Simulation summary

formula  case  method  remark  computed mean energy of the third-lowest majority-spin Mo d level in the gap (above the valence band edge) [eV]  computed bottom of the third-lowest majority-spin Mo d level in the gap (above the valence band edge) [eV]  computed top of the third-lowest majority-spin Mo d level in the gap (above the valence band edge) [eV]  filling of the third-lowest majority-spin Mo d level in the gap [%]  share on Mo of the third-lowest majority-spin Mo d level in the gap [%]
Mo-doped rutile GeO2 (P42/mnm) with 6.25% of the Ge sites substituted (2.2×10²¹ cm⁻³)  neutral dopants in a periodic supercell, undoped r2SCAN lattice parameters, without SOC  LAK on r²SCAN geometries  not checked against measurements  2.87  2.83  2.90  0.0  77